First-principles data

amorphous SiO2 with 4.1 OH/nm², reaction O-[C4H12NSi]* + HfCl4 → O-HfCl3* + [C4H12NSi]Cl at a full inhibitor layer of bis(dimethylamino)dimethylsilane (bound by SiMe2(NMe2)2 + H* → SiC4H12N* + C2H7N; 2.1 per nm²), less one molecule per cell,, surface cell area 1.45 nm², p = 10 Pa by transition-state theory on optB88-vdW//r²SCAN+rVV10 (remark: not checked against measurements; one patch of a glass that a learned potential made; the reference layer relaxed to a lower form; the slab has a lower form; with estimated vibrations) → log10 of the net rate per site in s⁻¹ at 150 °C, ignoring competing reactions -7.6, log10 of the net rate per site in s⁻¹ at 250 °C, ignoring competing reactions -6.3, log10 of the net rate per site in s⁻¹ at 350 °C, ignoring competing reactions -5.4